Simulation summary

| compound | space group | theory | strongest IR peak position [cm-1] | I_IR of the strongest band [km/mol] | ΣI_IR [km/mol] | ω_LO,max [cm-1] |
|---|---|---|---|---|---|---|
| palladium(II) selenide | No. 135 | r2SCAN | 264 | 17.0 | 84.0 | 266 |